First-principles data

monoclinic O2Zr, complex formed by N substituting for O and Nb substituting for Zr, charge -1, spin 1/2, on the O site with 4 Zr at a mean 2.21 Å, about C1 symmetry, nucleus: Zr with 7 O at 2.05 to 2.28 Å, 3.43 Å from the atom with the most spin | r²SCAN on HSE06 geometries (remark: hardly checked against measurements for such a metal; the isotropic part lacks core polarization; in a test radical the isotropic part was over 25% off the all-electron value) | axial hyperfine parameter b of ⁹¹Zr (defined by A∥ = a + 2b) 0.55 MHz